When the (11-20) surface of CoCu in P-6m2 (3.7-Å-thick slab) is calculated with optB86b-vdW, the net moment is 0.9 μB/atom.